Calculated properties

the BN (10$\bar{1}$0) surface (P6$_{3}$/mmc, #194) (layered hexagonal structure, 17.3 Å slab, cut between atomic planes 1.44 Å apart, with B and N outermost on both sides, reconstructed in a cell of 2.50 × 13.05 Å, for the N atom 0.72 Å below the outermost atom) was studied in r2SCAN+rVV10 (remark: the clean faces are a reconstruction, which may need heat to form; may depend on the slab's thickness; the slab may have begun to change phase, so it may depend on the thickness), where its q$_{Bader}$ equals -2.26 e and its d$_{min}$(N-B) equals 1.454 Å.
the BeTe (100) surface (F$\bar{4}$3m, #216) (19.8 Å thick slab, stepped cut, 5.66 × 5.66 Å surface cell, topmost Be atom) was studied in r2SCAN (remark: the clean faces are a reconstruction, which may need heat to form; may depend on the slab's thickness), where its q$_{Bader}$ equals 1.53 e and its d$_{min}$(Be-Te) equals 2.205 Å.
Within r2SCAN, the CaO (211) surface (Fm$\bar{3}$m, #225) (15.6 Å thick slab, stepped cleavage, 6.78 × 8.30 Å surface cell, Ca atom 1.36 Å below the topmost atom) is found to have a q$_{Bader}$ of 1.55 e and a d$_{min}$(Ca-O) of 2.224 Å.
the IrSi (100) surface (Pnma, #62) (MnP-type structure, axes b < a < c, 16.6 Å slab, with a stepped cut in a cell of 6.50 × 7.06 Å at 63°, on one of the slab's two faces, for the Si atom 0.71 Å below the outermost atom) was studied in r2SCAN, where its q$_{Bader}$ equals 1.28 e and its d$_{min}$(Si-Ir) equals 2.296 Å.